Computed values

Formula & System & Functional & O kinetic energy perpendicular to the surface at 7.06 fs [eV] & O kinetic energy perpendicular to the surface at 16.97 fs [eV] & O kinetic energy perpendicular to the surface at 32.61 fs [eV] & O kinetic energy perpendicular to the surface at 53.61 fs [eV] \\
\hline
O/Ru(0001) at a coverage of 11.9 atoms/nm² & recoil ejection of O from the surface, kick along the outward normal to the O atom, which has 3 O-Ru bonds to the surface and is outermost, 0.76 nm² cell at 0 K, one trajectory after a recoil of 5.392 eV & r2SCAN molecular dynamics & 3.66 & 1.40 & 0.63 & 0.36 \\